With r²SCAN, we obtain for an O atom (bonded to 1 In and 2 Zn; to 1 In and 3 Zn without the defect; 3.26 Å from the defect) at interstitial H (charge +1; as a hydroxyl; nearest metals In at 2.4 Å, In at 2.7 Å, Zn at 2.8 Å, Ga at 2.8 Å and In at 2.9 Å) in am-InGaZnO4 (remark: not checked against measurements; a learned potential made the glass; without the cell's charged background, about 0.2 eV higher per unit of positive charge; with the core hole its sign may differ) an O 1s XPS binding energy shift (initial-state approximation) referenced to the mean of all O sites in the defect-free film of -0.58 eV and an O 1s binding energy shift in the initial-state approximation, relative to the same atom without the defect of -0.09 eV.